Simulation summary

monoclinic hafnia (No. 14), Ir substituting for Hf, dopant-favourable growth limit, (Δμ_Ir, Δμ_Hf) = (-0.66, -9.21) eV with respect to the elements
functional: r2SCAN with HSE06 band edges
remark: not checked against measurements
formation energy E_f of the defect with charge +3 for a Fermi level at the top of the valence band: -1.06 eV
formation energy E_f of the defect with charge +2 for a Fermi level at the top of the valence band: -0.74 eV
formation energy E_f of the defect with charge +1 for a Fermi level at the top of the valence band: 0.28 eV
formation energy E_f of the defect with charge 0 for a Fermi level at the top of the valence band: 1.99 eV
formation energy E_f of the defect with charge -1 for a Fermi level at the top of the valence band: 4.58 eV
formation energy E_f of the defect with charge -2 for a Fermi level at the top of the valence band: 9.11 eV

2H-WSe2 (P63/mmc), K on W's site, in the growth that favours it most, with chemical potentials relative to the elements of -2.35 eV for K and -1.76 eV for W
functional: r2SCAN+rVV10 with HSE06 band edges
remark: not converged with the cell's size; not checked against measurements
formation energy E_f of the defect with charge +1 for a Fermi level at the top of the valence band: 6.05 eV
formation energy E_f of the defect with charge 0 for a Fermi level at the top of the valence band: 6.02 eV

rutile GeO2 (P42/mnm), Ta on Ge's site, in the growth that favours it most, with chemical potentials relative to the elements of -4 eV for Ta and 0 eV for Ge
functional: r2SCAN with HSE06 band edges + a polaron self-interaction correction
remark: not checked against measurements
formation energy E_f of the defect with charge 0 for a Fermi level at the top of the valence band: 1.36 eV

HfZrO4 (Cmmm), As on Hf's site, in the growth that favours it most, with chemical potentials relative to the elements of -0.76 eV for As and -8.21 eV for Hf
functional: r2SCAN with HSE06 band edges
remark: the host itself is unstable; the chemical potentials are unsure; not checked against measurements
formation energy E_f of the defect with charge +1 for a Fermi level at the top of the valence band: -1.49 eV
formation energy E_f of the defect with charge 0 for a Fermi level at the top of the valence band: 1.71 eV
formation energy E_f of the defect with charge -1 for a Fermi level at the top of the valence band: 3.82 eV
defect formation enthalpy with the Fermi energy at midgap: 1.16 eV

cubic perovskite STO, Mo substituting for Sr, dopant-favourable growth limit, (Δμ_Mo, Δμ_Sr) = (0, -3.96) eV with respect to the elements
functional: r2SCAN with HSE06 band edges
remark: not checked against measurements
formation energy E_f of the defect with charge +4 for a Fermi level at the top of the valence band: -8.01 eV
formation energy E_f of the defect with charge +3 for a Fermi level at the top of the valence band: -5.88 eV
formation energy E_f of the defect with charge +2 for a Fermi level at the top of the valence band: -3.65 eV
defect formation enthalpy with the Fermi energy at midgap: -1.34 eV

ordered Ga0.125Al0.875N (No. 8), Pt substituting for Al, ordered alloy, Wyckoff position 2a, coordinated by 4 N at an average distance of 1.90 Å, chemical potentials referenced to the elemental phases
functional: HSE
remark: a hybrid suits this metal reservoir poorly; not checked against measurements
formation energy E_f of the defect with charge -2 for a Fermi level at the top of the valence band: 13.91 eV
formation energy E_f of the defect with charge -3 for a Fermi level at the top of the valence band: 18.15 eV

rutile magnesium fluoride, Ta substituting for Mg, dopant-favourable growth limit, (Δμ_Ta, Δμ_Mg) = (0, -3.07) eV with respect to the elements
functional: r2SCAN with HSE06 band edges
remark: not checked against measurements
formation energy E_f of the defect with charge +1 for a Fermi level at the top of the valence band: -3.51 eV
formation energy E_f of the defect with charge 0 for a Fermi level at the top of the valence band: 3.70 eV
formation energy E_f of the defect with charge -1 for a Fermi level at the top of the valence band: 13.39 eV

WO3 (tungsten(VI) oxide) (No. 14), Ge substituting for W, dopant-favourable growth limit, (Δμ_Ge, Δμ_W) = (-3.25, -5.96) eV with respect to the elements
functional: r2SCAN with HSE06 band edges
remark: not checked against measurements
formation energy E_f of the defect with charge +3 for a Fermi level at the top of the valence band: 0.34 eV
formation energy E_f of the defect with charge +2 for a Fermi level at the top of the valence band: 1.26 eV
formation energy E_f of the defect with charge +1 for a Fermi level at the top of the valence band: 2.58 eV
formation energy E_f of the defect with charge 0 for a Fermi level at the top of the valence band: 4.27 eV
formation energy E_f of the defect with charge -1 for a Fermi level at the top of the valence band: 5.15 eV
formation energy E_f of the defect with charge -2 for a Fermi level at the top of the valence band: 6.42 eV

ZnTe (zinc telluride), B substituting for Te, dopant-favourable growth limit, (Δμ_B, Δμ_Te) = (0, -1.07) eV with respect to the elements
functional: r2SCAN+rVV10 with HSE06 band edges + a hydrogenic model with r2SCAN's band mass
remark: not checked against measurements
formation energy E_f of the defect with charge 0 for a Fermi level at the top of the valence band: 4.74 eV

zinc blende Ge0.5Si0.5, Rh substituting for Ge, dopant-favourable growth limit, (Δμ_Rh, Δμ_Ge) = (-1.72, 0) eV with respect to the elements
functional: r2SCAN with HSE06 band edges
remark: not converged with the cell's size; not checked against measurements
formation energy E_f of the defect with charge -1 for a Fermi level at the top of the valence band: 2.90 eV

ordered InAs0.25P0.75 (No. 215), N substituting for P, atomically ordered alloy, growth limit most favourable to defect formation, nitrogen and phosphorus chemical potentials of -1.03 and -0.7 eV, respectively, measured from the elements
functional: r2SCAN+rVV10 with HSE06 band edges
remark: not checked against measurements
formation energy E_f of the defect with charge 0 for a Fermi level at the top of the valence band: 1.67 eV
defect formation enthalpy with the Fermi energy at midgap: 1.67 eV

alpha-tellurium dioxide, Ga substituting for Te, at chemical potentials of 0 eV (Ga) and 0 eV (Te) with respect to the elemental reference phases
functional: r2SCAN with HSE06 band edges
remark: a lower state may be missing; not checked against measurements
formation energy E_f of the defect with charge -2 for a Fermi level at the top of the valence band: 4.62 eV
formation energy E_f of the defect with charge -3 for a Fermi level at the top of the valence band: 8.14 eV

3R-molybdenum disulphide, interstitial Ti, best-case growth conditions for incorporation, μ_Ti = -1.96 eV with the elemental standard state as zero
functional: r2SCAN+rVV10 with HSE06 band edges
remark: a lower state may be missing; an unsure finite-size correction; not checked against measurements
formation energy E_f of the defect with charge +3 for a Fermi level at the top of the valence band: 0.86 eV

m-zirconium dioxide, interstitial N, Δμi = 0 for all elements, relative to the elemental phases
functional: HSE
remark: a lower state may be missing; the guest may have taken a host atom's site; not checked against measurements
formation energy E_f of the defect with charge -3 for a Fermi level at the top of the valence band: 14.77 eV

zinc blende boron phosphide (No. 216), Y substituting for B, dopant-favourable growth limit, (Δμ_Y, Δμ_B) = (-3.71, -0.92) eV with respect to the elements
functional: r2SCAN with HSE06 band edges
remark: not converged with the cell's size; not checked against measurements
formation energy E_f of the defect with charge +2 for a Fermi level at the top of the valence band: 6.68 eV
formation energy E_f of the defect with charge +1 for a Fermi level at the top of the valence band: 7.00 eV
formation energy E_f of the defect with charge 0 for a Fermi level at the top of the valence band: 7.96 eV
defect formation enthalpy with the Fermi energy at midgap: 7.96 eV

c-indium(III) oxide, H substituting for O, dopant-favourable growth limit, (Δμ_H, Δμ_O) = (-0.71, -3.07) eV with respect to the elements
functional: r2SCAN with HSE06 band edges
remark: not checked against measurements
formation energy E_f of the defect with charge +1 for a Fermi level at the top of the valence band: -1.46 eV
defect formation enthalpy with the Fermi energy at midgap: -0.15 eV

α-SnO (P4/nmm), Hf on Sn's site, in the growth that favours it most, with chemical potentials relative to the elements of -5.73 eV for Hf and 0 eV for Sn
functional: r2SCAN+rVV10 with HSE06 band edges
remark: an unsure finite-size correction; not checked against measurements
formation energy E_f of the defect with charge +1 for a Fermi level at the top of the valence band: 3.12 eV
defect formation enthalpy with the Fermi energy at midgap: 3.25 eV

MgAl2O4 spinel (Fd-3m), C on Mg's site, in the growth that favours it most, with chemical potentials relative to the elements of 0 eV for C and -3.85 eV for Mg
functional: r2SCAN with HSE06 band edges
remark: not checked against measurements
formation energy E_f of the defect with charge +2 for a Fermi level at the top of the valence band: -3.13 eV
formation energy E_f of the defect with charge +1 for a Fermi level at the top of the valence band: 1.41 eV
formation energy E_f of the defect with charge 0 for a Fermi level at the top of the valence band: 5.88 eV
formation energy E_f of the defect with charge -1 for a Fermi level at the top of the valence band: 11.10 eV
formation energy E_f of the defect with charge -2 for a Fermi level at the top of the valence band: 16.77 eV
defect formation enthalpy with the Fermi energy at midgap: 4.05 eV

β-silicon nitride (No. 176), Sc substituting for Si, dopant-favourable growth limit, (Δμ_Sc, Δμ_Si) = (-3.33, -1.6) eV with respect to the elements
functional: r2SCAN with HSE06 band edges
remark: not converged with the cell's size; not checked against measurements
formation energy E_f of the defect with charge -1 for a Fermi level at the top of the valence band: 4.67 eV
formation energy E_f of the defect with charge -2 for a Fermi level at the top of the valence band: 10.43 eV
defect formation enthalpy with the Fermi energy at midgap: 1.78 eV

InN (indium nitride), interstitial B, with Δμ_B = -2.55 eV relative to the elemental phase
functional: r2SCAN with HSE06 band edges
remark: an unsure finite-size correction; a lower state may be missing; not checked against measurements
formation energy E_f of the defect with charge +3 for a Fermi level at the top of the valence band: 0.02 eV
defect formation enthalpy with the Fermi energy at midgap: 1.03 eV

As2Se3 (arsenic selenide) (No. 12), Cr substituting for As, Wyckoff position 4i, 6-fold coordinated by Se at 2.68 Å on average, chemical potentials chosen to minimize the formation energy, μ_Cr = -1.87 eV and μ_As = 0 eV referenced to the elements
functional: r2SCAN+rVV10 with HSE06 band edges
remark: a lower state may be missing; not checked against measurements
formation energy E_f of the defect with charge +3 for a Fermi level at the top of the valence band: 0.89 eV

α-aluminium fluoride (No. 167), Si substituting for F, Δμi = 0 for all elements, relative to the elemental phases
functional: HSE
remark: not checked against measurements
formation energy E_f of the defect with charge -1 for a Fermi level at the top of the valence band: 19.66 eV
formation energy E_f of the defect with charge -2 for a Fermi level at the top of the valence band: 29.18 eV
formation energy E_f of the defect with charge -3 for a Fermi level at the top of the valence band: 39.08 eV

BN (F-43m), interstitial W, in the growth that favours it most, with chemical potentials relative to the elements of 0 eV for W
functional: r2SCAN with HSE06 band edges
remark: a lower state may be missing; an unsure finite-size correction; not checked against measurements
formation energy E_f of the defect with charge +4 for a Fermi level at the top of the valence band: 13.83 eV
formation energy E_f of the defect with charge +3 for a Fermi level at the top of the valence band: 13.25 eV

4H-silicon carbide, Co substituting for Si, substitutional 2b site bonded to 4 C, mean bond length at the site 1.89 Å, chemical-potential limit that minimises the formation energy, μ_Co − μ_Co(elemental) = -0.4 eV, μ_Si − μ_Si(elemental) = -0.59 eV
functional: r2SCAN with HSE06 band edges
remark: not checked against measurements
formation energy E_f of the defect with charge +1 for a Fermi level at the top of the valence band: 2.57 eV
formation energy E_f of the defect with charge 0 for a Fermi level at the top of the valence band: 3.88 eV
formation energy E_f of the defect with charge -1 for a Fermi level at the top of the valence band: 5.60 eV
formation energy E_f of the defect with charge -2 for a Fermi level at the top of the valence band: 7.81 eV
defect formation enthalpy with the Fermi energy at midgap: 3.88 eV

alpha-Ga2O3 (R-3c), Si on O's site, in the growth that favours it most, with chemical potentials relative to the elements of -2.39 eV for Si and -3.34 eV for O
functional: r2SCAN with HSE06 band edges
remark: an unsure finite-size correction; not checked against measurements
formation energy E_f of the defect with charge +6 for a Fermi level at the top of the valence band: -12.22 eV
formation energy E_f of the defect with charge +5 for a Fermi level at the top of the valence band: -9.77 eV
formation energy E_f of the defect with charge +4 for a Fermi level at the top of the valence band: -7.42 eV
formation energy E_f of the defect with charge +3 for a Fermi level at the top of the valence band: -3.54 eV
defect formation enthalpy with the Fermi energy at midgap: 1.69 eV

InP (indium phosphide), Y substituting for In, dopant-favourable growth limit, (Δμ_Y, Δμ_In) = (-3.73, -0.66) eV with respect to the elements
functional: r2SCAN+rVV10 with HSE06 band edges
remark: not checked against measurements
formation energy E_f of the defect with charge 0 for a Fermi level at the top of the valence band: 1.72 eV
defect formation enthalpy with the Fermi energy at midgap: 1.72 eV

1T-HfS2 (P-3m1), interstitial Ta, with the pure elements as reservoirs
functional: HSE
remark: a lower state may be missing; not converged with the cell's size; an unsure finite-size correction; a hybrid suits this metal reservoir poorly; not checked against measurements
formation energy E_f of the defect with charge +5 for a Fermi level at the top of the valence band: -4.27 eV

Ge (germanium), substitutional Ru impurity, dopant-favourable growth limit, (Δμ_Ru, Δμ_Ge) = (-0.82, 0) eV with respect to the elements
functional: r2SCAN with HSE06 band edges
remark: an unsure finite-size correction; the defect may not keep this charge in a larger cell; not checked against measurements
formation energy E_f of the defect with charge -2 for a Fermi level at the top of the valence band: 3.46 eV

YAl3N4 (No. 8), Hf substituting for Al, ordered alloy structure, 2a position with 4 bonds to N averaging 1.95 Å in the host, growth conditions minimizing the defect formation energy, μ − μ(element) = -1.27 eV for Hf and -0.37 eV for Al
functional: r2SCAN with HSE06 band edges
remark: the host itself is unstable; the chemical potentials are unsure; not checked against measurements
formation energy E_f of the defect with charge +1 for a Fermi level at the top of the valence band: -2.18 eV
formation energy E_f of the defect with charge -1 for a Fermi level at the top of the valence band: 5.44 eV
defect formation enthalpy with the Fermi energy at midgap: -0.32 eV

ZnInGaO4 (R3m), Sn on In's site, in the growth that favours it most, with chemical potentials relative to the elements of 0 eV for Sn and -0.42 eV for In
functional: r2SCAN with HSE06 band edges
remark: not checked against measurements
formation energy E_f of the defect with charge +1 for a Fermi level at the top of the valence band: -2.84 eV
defect formation enthalpy with the Fermi energy at midgap: -1.32 eV

diamond cubic Si (Fd-3m), Sb on Si's site, in the growth that favours it most, with chemical potentials relative to the elements of 0 eV for Sb and 0 eV for Si
functional: r2SCAN with HSE06 band edges
remark: not checked against measurements
formation energy E_f of the defect with charge +1 for a Fermi level at the top of the valence band: 0.11 eV
defect formation enthalpy with the Fermi energy at midgap: 0.68 eV

B-tantala, N substituting for O, at the 8f Wyckoff position with 2 Ta nearest neighbors averaging 1.92 Å, under the most favorable growth conditions for the defect, Δμ_N = -1.03 eV and Δμ_O = -3.55 eV with respect to the pure elements
functional: r2SCAN with HSE06 band edges
remark: not checked against measurements
formation energy E_f of the defect with charge +4 for a Fermi level at the top of the valence band: -4.62 eV
formation energy E_f of the defect with charge +2 for a Fermi level at the top of the valence band: -1.35 eV
formation energy E_f of the defect with charge 0 for a Fermi level at the top of the valence band: 2.79 eV
formation energy E_f of the defect with charge -1 for a Fermi level at the top of the valence band: 4.74 eV